First-principles data

Crystal  Symmetry  Method  Remark  Enthalpy of mixing ΔH_mix from the Pnma end members PtGe and PtAl [meV atom⁻¹]
AlPt₄Ge₃  Pm, no. 6  DFT (r2SCAN)  doubtful: the cell and its end members may not have kept one structure  -29.82
AlPt₂Ge  Pmc2₁, no. 26  DFT (LDA)  doubtful: it includes the strain energy of another functional's geometry  -24.81